Simulation summary

With r2SCAN meta-GGA, we obtain for Ba3Sm4O9 in R3 a formation enthalpy of -3.35 eV/atom.
Calculations on PuMo₂O₇ in Cmc2₁, no. 36 with r2SCAN meta-GGA yield an atomic volume of 12.8 Å³/atom.
Calculations on rock-salt scandium monobismuthide with r2SCAN meta-GGA yield a ρ_calc of 7.77 g/cm^3, an atomization energy per atom of 4.00 eV/atom and a N(EF) of 0.15 per eV per atom.
With DFT (PBE), we obtain for LiCuMn₃O₁₂ in P1, no. 1 a maximum local magnetic moment of 0.49 μB, a volume magnetization μ0M of 0.04 T and a min(E_non-FM) − EFM of 0.0 meV per magnetic atom.
Calculations on hexagonal antiperovskite Ba3SbN in P63/mmc with HSE06 hybrid DFT yield a calculated direct band gap of 1.48 eV.
With HSEsol, we obtain for caesium lead bromide in C2/c, no. 15 a calculated direct band gap of 4.04 eV, a ρ_calc of 4.86 g/cm^3 and an E_hull (compound itself excluded from the hull) of 29 meV atom⁻¹. As measured, CsPbBr3 (orthorhombic, Pnma) has a density of 4.86 g/cm³.
Calculations on Rb₂RaBr₄ in I4̄2d, no. 122 with HSE06 hybrid DFT yield a calculated bandgap of 5.37 eV.
With r2SCAN meta-GGA, we obtain for NiMnS₂ in I4̄2d, no. 122 a formation enthalpy of -0.73 eV/atom.
Calculations on Na₂MnF₄ in P1, no. 1 with r2SCAN meta-GGA (remark: the magnetic order is undecided) yield a magnetic moment per atom of 0.24 μB per atom.
Calculations on Nb₃RuOs₂Ge₃ in Ima2, no. 46 with r2SCAN meta-GGA yield an atomic volume of 15.5 Å³/atom.
Calculations on RbZnVO4 in P63 with DFT (PBE) yield an atomic volume of 18.1 Å³/atom.
With r²SCAN+rVV10, we obtain for LaAlTeO₆ in P3̄1c, no. 163 a magnetic moment per atom of 0.00 μB per atom.
With r2SCAN meta-GGA, we obtain for PbFeO2F in Imma a maximum local magnetic moment of 3.83 μB, a volume magnetization μ0M of 0.00 T and a min(E_non-FM) − EFM of -246 meV per magnetic atom.
With r²SCAN+rVV10, we obtain for PbMgBr₄ in P2/c, no. 13 a formation enthalpy of -1.33 eV/atom.
Calculations on MnCoBe₄ in F4̄3m, no. 216 with r2SCAN meta-GGA yield a modulus of elasticity in shear of 143 GPa and a tensile modulus of 326 GPa.
With r²SCAN+U+rVV10, we obtain for RbVMoBr₆ in P3m1, no. 156 a maximum local magnetic moment of 2.51 μB, a volume magnetization μ0M of 0.00 T and a min(E_non-FM) − EFM of -120 meV per magnetic atom.
Calculations on Ca₂AlSbN₄ in I4̄, no. 82 with r²SCAN+rVV10 yield an atomic volume of 14.0 Å³/atom.
With r²SCAN+U, we obtain for NiGaF₆ in R3̄, no. 148 an atomic volume of 11.4 Å³/atom.
With DFT (PBE), we obtain for AlCrO3 in R-3 an atomic volume of 9.3 Å³/atom.
Calculations on Sc2HfPt5 in P4/mmm with DFT (PBE) yield a formation enthalpy of -1.04 eV/atom.
With HSE06 hybrid DFT, we obtain for LiYSiO₄ in Pbcn, no. 60 an atomic volume of 10.3 Å³/atom.
Calculations on KNi3CrO8 in Cm with r2SCAN meta-GGA yield a magnetic moment per atom of 0.23 μB per atom.
Calculations on LiCrGeO₄ in P4̄m2, no. 115 with r²SCAN+U yield a calculated bandgap of 3.02 eV.
Calculations on CsCrNbCl6 in Cc with r²SCAN+U+rVV10 yield an atomic volume of 30.6 Å³/atom.
With r²SCAN+rVV10, we obtain for plumbous oxide in P6₃/m, no. 176 a ρ_calc of 8.71 g/cm^3, an E_hull (compound itself excluded from the hull) of 108 meV atom⁻¹ and an atomization energy per atom of 4.14 eV/atom. In the lab, PbO (phase not stated) shows a density of 9.3 g/cm³ and a cohesive energy of 661.5 kJ/mol (298.15 K, atomisation enthalpy at 298 K).
With optB86b-vdW, we obtain for thallium(III) oxychloride in Pmmn, no. 59 an atomic volume of 21.4 Å³/atom.
Calculations on GdNi₄Si in Cmmm, no. 65 with r2SCAN meta-GGA yield a formation enthalpy of -0.56 eV/atom.
Calculations on AgAuPS3 in C2 with r²SCAN+D4 yield a ρ_calc of 5.47 g/cm^3.
With r2SCAN meta-GGA, we obtain for Na4Ba2O(PO4)2 in I4/mmm a formation enthalpy of -2.53 eV/atom.
Calculations on V₃GaN in Cmcm, no. 63 (no spin) with r2SCAN meta-GGA yield a modulus of elasticity in shear of 86 GPa and a tensile modulus of 226 GPa.
With r²SCAN+U, we obtain for GdCdAlTiO₆ in P1̄, no. 2 a formation enthalpy of -3.11 eV/atom.
Calculations on CsFeO₂ in P4₁2₁2, no. 92 with PBE+U yield a calculated bandgap of 3.00 eV.